Within r²SCAN, V5Al2C3 (R-3m) is found to have a volume per atom of 11.3 Å³/atom.